Within RPBE//r²SCAN+rVV10, the reaction N-H* + Ga(NMe2)3 → N-Ga(NMe2)2* + HNMe2 (first ligand exchange) on GaN(10-10) passivated with NH2 on Ga and H on N, one on each top-layer atom (0.99 nm² surface cell) (remark: r2SCAN+rVV10 missed its lab check on barriers) is found to have a transition-state energy relative to the adsorbed state of 0.98 eV, a transition-state energy relative to the separated reactants of 1.59 eV and a reverse reaction barrier relative to the adsorbed product state of 0.46 eV.
the aqueous cleavage of the Si-Ge bond of Si(OH)2-Ge on an edge of a ten-atom cage cut from silicon and capped with H, as on a (100) face, with Si elsewhere (a cluster model of SiGe) by HF (3 additional explicit waters, etchant concentration 1 mol/L, associative mechanism, alternative to the lowest-energy path located) was studied in ωB97M-V/SMD//B3LYP-D4 (remark: this method missed its lab check; ωB97M-V's barriers for Ge and SiGe are far above those from measured etch rates), where its Gibbs free energy barrier at 25 °C (largest rise from the reactants or any preceding minimum) equals 60.8 kJ mol⁻¹.
An O atom (bonded to 2 In and 2 Ga; 3.72 Å from the defect) at an O vacancy with one H 3.4 Å away (charge -1; as H on metal; the missing O was bonded to 3 In and 1 Ga; the metals nearest to the vacant site are In at 1.5 Å, In at 2.0 Å, Ga at 2.2 Å, In at 3.3 Å and Ga at 3.6 Å) in amorphous In-Ga oxide (In:Ga = 1:1) was studied in r2SCAN meta-GGA (remark: such values missed their lab check; a learned potential made the glass; metals trap two of the electrons, and in HSE06 such forms are almost never as stable as charge +1), where its ¹⁷O C_Q equals 2.56 MHz and its quadrupolar asymmetry parameter ηQ equals 0.67.
An In atom (bonded to 5 O; 2.62 Å from the defect) at interstitial H (charge +1; as a hydroxyl; nearest metals In at 2.4 Å, Zn at 2.5 Å, Zn at 2.6 Å, In at 2.6 Å and In at 2.6 Å) in In-Ga-Zn oxide (amorphous, 3:1:1 metal atomic ratio) was studied in LAK on r²SCAN geometries (remark: such values missed their lab check, which had only other elements; a learned potential made the glass), where its ¹¹⁵In quadrupole coupling C_Q (eQV_zz/h) equals -273 MHz.
One impact of a neutral 25 eV Ar atom on initially bare TiN(100), after 11.2 exchanges per nm² of N for 2 O (normal incidence, trajectory passing 1.72 Å from an O atom 0.4 Å above the top and 1.61 Å from an O atom 0.2 Å above the top, slab at 0 K, depth measured down from the host's highest atom, negative above it) was studied in r²SCAN molecular dynamics (remark: one trajectory, not a mean), where its potential energy gain after 1.2 fs equals -0.03 eV, its potential energy gain after 7.1 fs equals 0.02 eV, its potential energy gain after 13 fs equals 0.62 eV, its potential energy gain after 19 fs equals 2.98 eV, its potential energy gain after 26.6 fs equals 10.47 eV and its potential energy gain after 29.4 fs equals 13.29 eV.
Those unreacted Si-H bonds that were held in place (6 per cell) around the step SiH2Cl2(g) → SiH2Cl* + Cl* (at two neighbouring top atoms (bare Si and bare Si)) on H/Si(111) (H-capped everywhere but the reacting site) (cell area 1.2 nm²) was studied in finite-field PBEsol (remark: not checked against measurements; each bond is taken as a local mode), where its pre-reaction IR intensity summed over their stretching modes, with the field perpendicular to the surface equals 63 km/mol.
a free-standing (001) film of 6 cation layers cut from antipolar orthorhombic (Pbca) ZrO2 (indexed on a 10.1 × 5.3 × 5.1 Å cell, bare, doped with 1 Ti for Zr per 53 Å² cell, dopants in the outermost cation layer) was studied in r²SCAN+rVV10 (remark: not checked against measurements), where its average bond-vector distortion on doping, cation layer 1 counted from the dopant side equals 0.13 Å, its average bond-vector distortion on doping, cation layer 2 counted from the dopant side equals 0.03 Å, its average bond-vector distortion on doping, cation layer 3 counted from the dopant side equals 0.01 Å, its average bond-vector distortion on doping, cation layer 4 counted from the dopant side equals 0.01 Å, its average bond-vector distortion on doping, cation layer 5 counted from the dopant side equals 0.00 Å and its average bond-vector distortion on doping, cation layer 6 counted from the dopant side equals 0.00 Å.
Within PW6B95-D3(BJ)//ωB97X-D3(BJ), the Ta(CH3O)(CH3)3Cl···CH3OH precursor complex on the gas-phase protolysis pathway to Ta(CH3O)2(CH3)3 + HCl (S = 0) (remark: not checked against measurements) is found to have a ΔH_298 with respect to the isolated reactants of -25.7 kJ mol⁻¹.
Within HSE06-D3(BJ)//r²SCAN+rVV10, the reaction F* + H* → HF(g) (recombinative desorption) at two neighbouring top atoms (Si-F and Ge-H) on hydrogen-passivated silicon (111) surface outside the reaction site (1.15 nm² surface cell) (remark: not checked against measurements; a state with two lone dangling bonds may have a lower, spin-polarized form) is found to have a ΔE_rxn (separated products) of 2.91 eV.
tetragonal (P42/nmc) HfO2 with Y on 6.25% of the cation sites, Gd on 6.25% of the cation sites and compensating vacancies on 3.12% of the O sites (stress-free, one quasi-random Hf28Y2Gd2O62 cell) was studied in HSE06 on r²SCAN+rVV10 geometries (remark: not checked against measurements; the tetragonal cell is distorted, and is tetragonal only on average; 4f levels left out), where its shift of the highest occupied level from its position in the polar Pca2_1 phase, using anion alignment equals 0.00 eV and its anion-aligned conduction band edge, with the polar Pca21 phase's conduction band edge as zero equals 0.71 eV.
Within PBEsol ΔSCF on r²SCAN+rVV10 geometries, a Cl atom (bonded to B) of intact adsorbed BCl3 on pristine (-111) facet of m-ZrO2 (surface concentration Γ = 0.75 nm⁻²) (remark: not checked against measurements) is found to have a Cl 2p3/2 XPS chemical shift referenced to the Cl atom bonded to B in the free BCl3 molecule of -2.78 eV.
Within RPBE, a Mg monomer on bare TaC(100) (not reacted with the substrate) (remark: the same calculation in r2SCAN+rVV10 missed its lab check) is found to have an adatom binding energy Eb, free-atom reference (positive = bound) of 0.66 eV.
Within HISS, the near-interface Au_Si centre in HfO2/SiO2/Si0.75Ge0.25(001) with Si0.75Ge0.25 strained to Si (3.0 Å inside Si0.75Ge0.25 from interface 1, the top Si0.75Ge0.25 (001) surface capped by SiO2) (remark: one site in one model) is found to have a defect transition level (0/-1) above EV of Si0.75Ge0.25 of 0.40 eV.
C_N-V_Al in wurtzite AlN (spin magnetic moments of 0 and 1 μB in charge states 0 and -1, respectively, metastable in charge state -1) was studied in HSE06 hybrid DFT (remark: it has rearranged away from the named sites; one charge is never the lowest (negative U); the same atoms are lower as another defect; such barriers missed their lab check, and real ones can be far lower), where its classical electron capture barrier at charge 0 from the configuration coordinate diagram equals 0.13 eV and its electron capture barrier from Marcus theory (initial charge state 0) equals 0.10 eV.
Within HSE06 on r²SCAN geometries, an H atom (neighbours Zn at 1.75 Å (which has 4 O), Ga at 1.80 Å (4 O), In at 2.40 Å (4 O); nearest O at 2.52 and 2.55 Å) at an O vacancy with one H 3.5 Å away (charge 0; as H on metal; the missing O was bonded to 2 In, 1 Ga and 1 Zn; the metals nearest to the vacant site are Zn at 1.9 Å, In at 1.9 Å, Zn at 2.7 Å, In at 2.7 Å and In at 3.5 Å) in amorphous In-Ga-Zn oxide (In:Ga:Zn = 4:1:1) (remark: not checked against measurements; a learned potential made the glass; it may ionize in a larger cell; this form is never the stable one in HSE06) is found to have an A_iso(¹H) of 33 MHz, a smallest-magnitude principal value of the ¹H hyperfine tensor of 31.2 MHz, an intermediate-magnitude principal value of the ¹H hyperfine tensor of 31.5 MHz and a largest-magnitude principal value of the ¹H hyperfine tensor of 36.4 MHz.
Within r²SCAN+rVV10 on rescaled rev-vdW-DF2 geometries, inward migration of atomic oxygen at the (111) surface of platinum (7 O adatoms per cell (14.8 per nm²), the least tightly bound one going from its lowest-energy adsorbed state to its lowest-energy absorbed state up to 2.15 Å deep, the rest staying on the surface) (remark: not checked against measurements; metastable, as a structure with a displaced host atom lies over 1 eV lower; the saddle leads to a state with a displaced host atom; not the effective barrier, as the route passes a lower minimum that would trap the atom) is found to have a transition-state energy relative to the initial state, excluding zero-point energy of 0.31 eV.
Within optB88-vdW on rev-vdW-DF2 geometries, an ordered monolayer of the silanetriol C11H27NO3Si (O-H* + R-Si(OH)3 → O-Si(OH)2R* + H2O, R = 11-aminoundecyl) on 4H-SiC(0001), with one OH on each top Si atom (3.49 molecules per nm², 2 per cell) (remark: not checked against measurements; on the hexagonally stacked one of this polytype's two terraces; the silanes aren't cross-linked) is found to have an energy change per molecule on reaction of the gas with the uncoated surface (negative if energy is released) of -1.81 eV.
outward hopping of F atoms at the CoSi2(110) surface with Co/Si termination (4.9 fluorine adatoms per square nanometer (4 per cell), all left on the surface but the most weakly bound, which reaches its best buried site no deeper than 2.15 Å from its best site 2.15 to 4.3 Å down) was studied in rev-vdW-DF2 + harmonic transition-state theory (remark: not checked against measurements; metastable, as a structure with another adatom moved lies lower), where its rate constant at 200 °C expressed as log₁₀(k/s⁻¹) equals 4.6, its rate constant at 300 °C expressed as log₁₀(k/s⁻¹) equals 6.1 and its rate constant at 400 °C expressed as log₁₀(k/s⁻¹) equals 7.1.
*SiH2(CH3)2 → *SiH(CH3)2 + *H over Co(0001) was studied in harmonic transition-state theory on RPBE//rev-vdW-DF2 (remark: it probably has a faster way to split; no saddle was found on the path; further bonds break past the saddle; the reactant is unbound in this method, so this means little), where its decadic logarithm of the forward rate coefficient in s⁻¹ at 200 °C equals 13.0, its decadic logarithm of the forward rate coefficient in s⁻¹ at 300 °C equals 13.1 and its decadic logarithm of the forward rate coefficient in s⁻¹ at 400 °C equals 13.1.
Within DD-PBE0 on HSE06 geometries, Ca on Al's site next to F on O's site in alpha-Al2O3 (R-3c) (charge -1, spin 1/2, about C1 symmetry, nucleus: Al with 5 O at 1.81 to 2.04 Å, 2.72 Å from the atom with the most spin) (remark: this charge is never the stable one; the isotropic part lacks core polarization) is found to have an a_iso(²⁷Al) of 131 MHz and a ²⁷Al anisotropic hyperfine constant b (A∥ = a + 2b) of 8.49 MHz.
Oxygen trapped by the vanadium vacancy in trigonal N1 V2 (P-31m) was studied in PBEsol on rescaled r²SCAN geometries (remark: not checked against measurements), where its log₁₀(N_vac/N_host) for a trapped O fraction of 0.5 at T = 100 °C equals -14.4, its log₁₀(N_vac/N_host) for a trapped O fraction of 0.5 at T = 400 °C equals -8.1 and its log₁₀(N_vac/N_host) for a trapped O fraction of 0.5 at T = 800 °C equals -5.2.
oxygen vacancy near the interface of silicon (001) with Al2O3 (1.0 Å into a-Al2O3 from interface 2 (lower Si(001)/a-Al2O3 interface), site bonded to 2 Al and 1 Si) was studied in HSE06 hybrid DFT (remark: one site in one model; one charge is only metastable; a nearby site is lower; a lower state of another sort isn't counted; this method missed its lab check; includes rebonding), where its configuration-coordinate difference ΔQ between the +1 and 0 charge states equals 14.4 amu^½ Å.
an O vacancy near the interface of HfO2 on In-terminated InP(001) (0.3 Å into the amorphous HfO2 from interface 1, the upper cation-terminated (001) face of InP against HfO2, at a site bonded to 1 Hf + 2 In) was studied in r2SCAN meta-GGA (remark: one site in one model; shallow levels aren't counted; includes a wider rearrangement of the stack; a lower structure may be missing), where its sole stable charge state within the InP band gap equals 2 e.
The ligand transfer Cl* + SiI(CH3)3 → I* + SiCl(CH3)3, which hands I to a top Hf atom (originally bonded to 4 O and 3 Cl) on Cl-terminated m-HfO2(-111) (9.2 Cl nm⁻²) (1.31 nm² surface cell) was studied in r²SCAN+rVV10 (remark: this method missed its lab check on barriers; a far lower form of the product probably exists; a lower path may exist; includes the strain of a crowded layer), where its energy barrier of the back reaction from an intermediate equals 0.23 eV.